DFT results

Task: estimate the transition-state theory on optB88-vdW//r²SCAN+rVV10 result for the reaction MoO2Cl2 → MoO2Cl* + Cl* at a full inhibitor layer of benzenethiol (bound by PhSH → C6H5S* + ½ H2; 2.0 per nm²), less one molecule per cell, on bare Mo(110) surface (1.54 nm² cell, gas at 10 Pa) (remark: not checked against measurements; an upper limit; with estimated vibrations).
Answer: log10 of the net turnover frequency in s⁻¹ at 250 °C, neglecting competing reactions 4.2, log10 of the net turnover frequency in s⁻¹ at 400 °C, neglecting competing reactions 4.2 and log10 of the net turnover frequency in s⁻¹ at 550 °C, neglecting competing reactions 4.1

Task: estimate the transition-state theory on rev-vdW-DF2//r²SCAN+rVV10 result for the reaction Ru(PhEt)(Et-chd) → Ru(PhEt)* + Et-chd (Ru(PhEt)(Et-chd) = (1-ethyl-1,4-cyclohexadiene)(ethylbenzene)ruthenium) at a full inhibitor layer of (dimethylamino)trimethylsilane (bound by SiMe3(NMe2) + H* → SiC3H9* + C2H7N; 2.8 per nm²), less one molecule per cell, on amorphous SiO2 with 4.1 OH per nm² (1.45 nm² cell, gas at 10 Pa) (remark: not checked against measurements; a spectator ligand has slipped on or left its metal; from a constrained structure, not a true saddle; one patch of a glass that a learned potential made; the constraint may raise the top; the slab has a lower form; the true top may be higher; with estimated vibrations).
Answer: log10 of the net turnover frequency in s⁻¹ at 150 °C, neglecting competing reactions -28.3, log10 of the net turnover frequency in s⁻¹ at 250 °C, neglecting competing reactions -23.3 and log10 of the net turnover frequency in s⁻¹ at 350 °C, neglecting competing reactions -19.9

Task: estimate the transition-state theory on optB88-vdW//r²SCAN+rVV10 result for the reaction Ru(tmm)(CO)3 → Ru(CO)3* + tmm* (Ru(tmm)(CO)3 = tricarbonyl(trimethylenemethane)ruthenium) at a full inhibitor layer of octylphosphonic acid (bound by OctPO3H2 → PC8H18O3* + ½ H2; 5.4 per nm²) on bare Cu(111) (1.48 nm² cell, gas at 10 Pa) (remark: not checked against measurements; a structure isn't fully relaxed; a surface atom is drawn up, over an unknown barrier; from a constrained structure, not a true saddle; its electronic state is in doubt; the final products' energy is unknown; the inhibitors move aside, over an unknown barrier; with estimated vibrations).
Answer: log10 of the net turnover frequency in s⁻¹ at 150 °C, neglecting competing reactions -47.6, log10 of the net turnover frequency in s⁻¹ at 250 °C, neglecting competing reactions -38.6 and log10 of the net turnover frequency in s⁻¹ at 350 °C, neglecting competing reactions -32.4

Task: estimate the transition-state theory on rev-vdW-DF2//r²SCAN+rVV10 result for the reaction O-[C8H11O2Si]* + HfCp(NMe2)3 → O-Hf(C5H5)(NMe2)2* + [C8H11O2Si]NMe2* (HfCp(NMe2)3 = (cyclopentadienyl)tris(dimethylamido)hafnium) at a full inhibitor layer of trimethoxy(phenyl)silane (bound by SiPh(OMe)3 + H* → SiC8H11O2* + CH4O; 2.5 per nm²), less one molecule per cell, on OH-terminated amorphous HfO2 (6.7 OH nm⁻²) (1.19 nm² cell, gas at 10 Pa) (remark: not checked against measurements; a spectator ligand has slipped on or left its metal; an unconfirmed saddle; one patch of a glass that a learned potential made; other bonds change too; the product can fall back, so it assumes a further step that takes 1 s; the reference layer relaxed to a lower form; with estimated vibrations).
Answer: log10 of the net turnover frequency in s⁻¹ at 150 °C, neglecting competing reactions -28.4, log10 of the net turnover frequency in s⁻¹ at 250 °C, neglecting competing reactions -26.4 and log10 of the net turnover frequency in s⁻¹ at 350 °C, neglecting competing reactions -25.0

Task: estimate the transition-state theory on optB88-vdW//r²SCAN+rVV10 result for the reaction Si-H* + Ru(tmm)(CO)3 → Si-Ru(CO)3(tmm·H)* (Ru(tmm)(CO)3 = tricarbonyl(trimethylenemethane)ruthenium) on Si(100)-(2×1), with one NH2 and one H on each dimer, and every NH2 on the same side of the row (1.18 nm² cell, gas at 10 Pa) (remark: r2SCAN+rVV10 missed its lab check on sticking probabilities; from a constrained structure, not a true saddle; the product can fall back, so it assumes a further step that takes 1 s; with estimated vibrations).
Answer: log10 of the net turnover frequency in s⁻¹ at 150 °C, neglecting competing reactions -14.6, log10 of the net turnover frequency in s⁻¹ at 250 °C, neglecting competing reactions -12.1, log10 of the net turnover frequency in s⁻¹ at 350 °C, neglecting competing reactions -10.4 and log10 of the net turnover frequency in s⁻¹ at 450 °C, neglecting competing reactions -10.1

Task: estimate the transition-state theory on optB88-vdW//r²SCAN+rVV10 result for the reaction HfCl4 → HfCl3* + Cl* at a full inhibitor layer of FC6H4NH2 (bound by FC6H4NH2 → C6H5NF* + ½ H2; 2.7 per nm²) on bare W(110) surface (1.48 nm² cell, gas at 10 Pa) (remark: not checked against measurements; from a constrained structure, not a true saddle; may include the layer's own decomposition; other bonds change too; the inhibitors move aside, over an unknown barrier; with estimated vibrations).
Answer: log10 of the net turnover frequency in s⁻¹ at 150 °C, neglecting competing reactions 4.2 and log10 of the net turnover frequency in s⁻¹ at 250 °C, neglecting competing reactions 4.1

Q: What does transition-state theory on HSE06-D3(BJ)//r²SCAN+rVV10 give for the reaction O-H* + MoCl5 → O-MoCl4* + HCl at a full inhibitor layer of pinacolborane (bound by HBpin + H* → BC6H12O2* + H2; 2.7 per nm²), less one molecule per cell, on OH-terminated amorphous Al2O3 (7.2 OH nm⁻²) (1.11 nm² cell, gas at 10 Pa) (remark: not checked against measurements; one patch of a glass that a learned potential made; the slab has a lower form; with estimated vibrations)?
A: The log10 of the net turnover frequency in s⁻¹ at 250 °C, neglecting competing reactions is 1.9, the log10 of the net turnover frequency in s⁻¹ at 400 °C, neglecting competing reactions is 1.0 and the log10 of the net turnover frequency in s⁻¹ at 550 °C, neglecting competing reactions is 0.5.

Task: estimate the transition-state theory on r²SCAN+rVV10 result for the reaction [CH3O]* + Mo(CO)6 → [CH3O]Mo(CO)5* + CO at a full inhibitor layer of trimethoxy(propyl)silane (bound by Si(nPr)(OMe)3 → SiC5H13O2* + CH3O*; 1.7 per nm²) on clean TiN(100) (1.78 nm² cell, gas at 10 Pa) (remark: not checked against measurements; an unconfirmed saddle; the separated products may be too high; with estimated vibrations).
Answer: log10 of the net turnover frequency in s⁻¹ at 150 °C, neglecting competing reactions -6.7, log10 of the net turnover frequency in s⁻¹ at 250 °C, neglecting competing reactions -5.8 and log10 of the net turnover frequency in s⁻¹ at 350 °C, neglecting competing reactions -5.1

Q: What does transition-state theory on rev-vdW-DF2//r²SCAN+rVV10 give for the reaction N-H* + Ni(dmap)2 → N-Ni(dmap)* + Hdmap (Ni(dmap)2 = bis(1-dimethylamino-2-propoxo)nickel) on a-Si3N4 with an areal density of 4.3 per nm² for NH2 and 4.3 per nm² for NH (2.33 nm² cell, gas at 10 Pa) (remark: this method missed its lab check on sticking probabilities; a lower, reacted state exists; a structure isn't fully relaxed; an upper limit; its edge-sharing tetrahedra may be unusually reactive; its electronic state is in doubt; one patch of a glass that a learned potential made; the slab has a lower form)?
A: The log10 of the net turnover frequency in s⁻¹ at 150 °C, neglecting competing reactions is -3.6, the log10 of the net turnover frequency in s⁻¹ at 250 °C, neglecting competing reactions is -3.2, the log10 of the net turnover frequency in s⁻¹ at 350 °C, neglecting competing reactions is -2.8 and the log10 of the net turnover frequency in s⁻¹ at 450 °C, neglecting competing reactions is -2.5.

Q: What does transition-state theory on r²SCAN+rVV10 give for the reaction Ru(EtCp)2 → C14H17Ru* + H* (by C-H scission; Ru(EtCp)2 = bis(ethylcyclopentadienyl)ruthenium) at a full inhibitor layer of benzenethiol (bound by PhSH → C6H5S* + ½ H2; 1.9 per nm²), less one molecule per cell, on bare Ru(0001) surface (1.57 nm² cell, gas at 10 Pa) (remark: not checked against measurements; an unconfirmed saddle; assumes that the H is carried off; the inhibitors move aside, over an unknown barrier; with estimated vibrations)?
A: The log10 of the net turnover frequency in s⁻¹ at 150 °C, neglecting competing reactions is 4.1, the log10 of the net turnover frequency in s⁻¹ at 250 °C, neglecting competing reactions is 4.1 and the log10 of the net turnover frequency in s⁻¹ at 350 °C, neglecting competing reactions is 4.1.

Task: estimate the transition-state theory on r²SCAN+rVV10 result for the reaction MoCl5 → MoCl4* + Cl* at a full inhibitor layer of ethanol (bound by EtOH → C2H5O* + ½ H2; 5.4 per nm²) on bare Co(0001) (1.47 nm² cell, gas at 10 Pa) (remark: not checked against measurements; a product has no bond to the surface, and might desorb; from a constrained structure, not a true saddle; the adsorbed precursor is ionized, so this holds only at about one per cell; the product can fall back, so it assumes a further step that takes 1 s; the top may be a constrained point on the way into the layer; with estimated vibrations).
Answer: log10 of the net turnover frequency in s⁻¹ at 250 °C, neglecting competing reactions 1.5, log10 of the net turnover frequency in s⁻¹ at 400 °C, neglecting competing reactions 0.8 and log10 of the net turnover frequency in s⁻¹ at 550 °C, neglecting competing reactions -1.5

Task: estimate the transition-state theory on rev-vdW-DF2//r²SCAN+rVV10 result for the reaction Ru(dmbd)(CO)3 → RuC9H10O3* (in which its C bonds to the surface's O; Ru(dmbd)(CO)3 = tricarbonyl(2,3-dimethylbutadiene)ruthenium) on OH-terminated amorphous InGaZnO4 (6.9 OH nm⁻²) (1.16 nm² cell, gas at 10 Pa) (remark: this method missed its lab check on sticking probabilities; one patch of a glass that a learned potential made; the product can fall back, so it assumes a further step that takes 1 s; the slab has a lower form; with estimated vibrations).
Answer: log10 of the net turnover frequency in s⁻¹ at 150 °C, neglecting competing reactions -10.4, log10 of the net turnover frequency in s⁻¹ at 250 °C, neglecting competing reactions -11.4, log10 of the net turnover frequency in s⁻¹ at 350 °C, neglecting competing reactions -12.0 and log10 of the net turnover frequency in s⁻¹ at 450 °C, neglecting competing reactions -12.5

Task: estimate the transition-state theory on r²SCAN+rVV10 result for the reaction MoO2Cl2 → MoO2Cl* + Cl* at a full inhibitor layer of butylphosphonic acid (bound by BuPO3H2 → PC4H10O3* + H*; 3.8 per nm²), less one molecule per cell, on bare C54-TiSi2(001) (1.57 nm² cell, gas at 10 Pa) (remark: not checked against measurements; from a constrained structure, not a true saddle; no saddle was found; the slab has a lower form; with estimated vibrations).
Answer: log10 of the net turnover frequency in s⁻¹ at 250 °C, neglecting competing reactions 4.2, log10 of the net turnover frequency in s⁻¹ at 400 °C, neglecting competing reactions 4.2 and log10 of the net turnover frequency in s⁻¹ at 550 °C, neglecting competing reactions 4.1

Q: What does transition-state theory on optB88-vdW//r²SCAN+rVV10 give for the reaction Ru(C5H5)Et(CO)* + H2 → RuHEt(CO)* + CpH on AlN(0001), with NH2 on three in four of the top Al atoms and NH3 on the rest, carrying the product of RuCpEt(CO)2 → Ru(C5H5)Et(CO)* + CO (1.00 nm² cell, gas at 10 Pa) (remark: not checked against measurements; other bonds change too; the polar slab has an unscreened field; the precursor's own reaction is doubtful; with estimated vibrations)?
A: The log10 of the net turnover frequency in s⁻¹ at 150 °C, neglecting competing reactions is -8.0, the log10 of the net turnover frequency in s⁻¹ at 250 °C, neglecting competing reactions is -5.5, the log10 of the net turnover frequency in s⁻¹ at 350 °C, neglecting competing reactions is -4.0 and the log10 of the net turnover frequency in s⁻¹ at 450 °C, neglecting competing reactions is -3.0.

Q: What does transition-state theory on rev-vdW-DF2//r²SCAN+rVV10 give for the reaction Mo(CO)6 → Mo(CO)5* + CO on hydroxylated rutile SnO2(110) (4.7 terminal and 4.7 bridging OH per nm²) (1.29 nm² cell, gas at 10 Pa) (remark: this method missed its lab check on sticking probabilities; sensitive to the slab's thickness)?
A: The log10 of the net turnover frequency in s⁻¹ at 150 °C, neglecting competing reactions is -11.3, the log10 of the net turnover frequency in s⁻¹ at 250 °C, neglecting competing reactions is -9.1, the log10 of the net turnover frequency in s⁻¹ at 350 °C, neglecting competing reactions is -7.6 and the log10 of the net turnover frequency in s⁻¹ at 450 °C, neglecting competing reactions is -6.4.

Q: What does transition-state theory on optB88-vdW//r²SCAN+rVV10 give for the reaction [C2H3O2]* + Ru(tmm)(CO)3 → [C2H3O2]Ru(tmm)(CO)2* + CO (Ru(tmm)(CO)3 = tricarbonyl(trimethylenemethane)ruthenium) at a full inhibitor layer of acetic acid (bound by AcOH → C2H3O2* + ½ H2; 7.2 per nm²) on bare Pt(111) surface (1.67 nm² cell, gas at 10 Pa) (remark: not checked against measurements; an unconfirmed saddle; with estimated vibrations)?
A: The log10 of the net turnover frequency in s⁻¹ at 150 °C, neglecting competing reactions is -19.6, the log10 of the net turnover frequency in s⁻¹ at 250 °C, neglecting competing reactions is -16.2 and the log10 of the net turnover frequency in s⁻¹ at 350 °C, neglecting competing reactions is -13.9.